First-principles data

[r²SCAN on HSE06 geometries] 4H-SiC [P63mc], interstitial C, 4H polytype, charge +1, spin 1/2, about C1 symmetry, nucleus: C with 1 C at 1.31 Å and 2 Si at 1.83 to 1.84 Å, part of the defect, 1.31 Å from the atom with the most spin (remark: in a test radical the isotropic part was over 25% off the all-electron value): isotropic ¹³C hyperfine coupling a = 26.7 MHz, axial ¹³C hyperfine coupling b (A∥ = a + 2b) = 29.8 MHz